Q: What does r2SCAN give for the Mn-Zn compound Mn4Zn5 (I4/mmm)?
A: The L* (CIELAB colour) is 77, the color coordinate a* is 2, the CIELAB b* is -1 and the C* value in CIELAB color space is 2.

Q: What does r2SCAN give for Nd2NiB10 (Pbam)?
A: The E_f is -0.59 eV per atom.